{"compound": "amorphous GeS2", "system": "reaction S-S + H2O → S-OH + H-S of one molecule with one S-S bond, at one 2.06 Å bond picked for a low transition state, with the attacked S bonded to 1 S and 1 Ge, and the leaving S to 1 S and 1 Ge at an angle of 106° to the bond", "method": "transition-state theory on r²SCAN+rVV10", "remark": "not checked against measurements; a learned potential made the glass; other bonds change too; no tunnelling or back reaction", "log₁₀(k0/s⁻¹) at 900 °C, with the zero-point term absorbed into the prefactor k0": 13.4}
{"compound": "gaseous MnCp(CO)(NH3)", "system": "name: ammine(carbonyl)(cyclopentadienyl)manganese", "method": "ωB97M-V//ωB97X-D3(BJ)", "remark": "not checked against measurements; spin-contaminated", "vertical detachment energy of the anion (weakly bound fragments) [eV]": 1.09}